Calculated properties

When cubic Si (#227) ((111)[-1-12] shear loading, all other σ_ij = 0) is calculated with r2SCAN (remark: past the first instability in r2SCAN), the minimum Si–Si distance at maximum stress among atoms that are neighbors in the unstrained crystal is 2.3 Å and the d_max(Si–Si) at peak stress over the neighbour pairs of the undeformed lattice is 2.43 Å.